Simulation summary

Calculations on P solute at the fcc Cu Σ7 (321)[-111] STGB (substituting for Cu, 1.05 solute atoms per nm²) with PBEsol + Landauer transport (remark: the same calculation in r2SCAN missed its lab check on pure metals' clean boundaries; may not be converged) yield an excess specific resistance relative to the clean boundary of 0.077 fΩ m², a RA product of 0.233 fΩ m², an electron reflection coefficient R (mean) of 21.0 % and a Landauer conductance per unit cross-sectional area of 0.9045 ×10¹⁵ S/m².

Calculations on O at the Σ3 (112)[1-10] symmetric tilt grain boundary (coherent twin) in bcc W (interstitial, 1.36 solute atoms per nm²) with PBEsol + Landauer transport (remark: the same calculation in r2SCAN missed its lab check on pure metals' clean boundaries; the functionals differ widely on the added resistance; may not be converged) yield an excess specific resistance relative to the clean boundary of 0.074 fΩ m², a RA product of 1.04 fΩ m², an electron reflection coefficient R (mean) of 48.9 % and a Landauer conductance per unit cross-sectional area of 0.4707 ×10¹⁵ S/m².

Calculations on C at the Σ3 (112)[1-10] symmetric tilt grain boundary in fcc Ir (interstitial, 2.76 solute atoms per nm²) with r²SCAN + Landauer transport (remark: this method missed its lab check on pure metals' clean boundaries; may not be converged) yield an excess specific resistance relative to the clean boundary of -0.024 fΩ m², a RA product of 0.550 fΩ m², an electron reflection coefficient R (mean) of 52.4 % and a Landauer conductance per unit cross-sectional area of 0.9520 ×10¹⁵ S/m².

With LDA + Landauer transport, we obtain for the Σ9(221)[1-10] STGB in CsCl-type RuAl with Mn substituted for Al (1.25 solute atoms per nm²) (remark: the same calculation in r2SCAN missed its lab check on pure metals' clean boundaries; the solute hardly binds there; the solute's site lies off the boundary plane; what a magnetic solute adds depends strongly on the functional; may not be converged) an excess specific resistance relative to the clean boundary of 0.099 fΩ m², a RA product of 0.915 fΩ m², an electron reflection coefficient R (mean) of 55.8 % and a Landauer conductance per unit cross-sectional area of 0.6093 ×10¹⁵ S/m².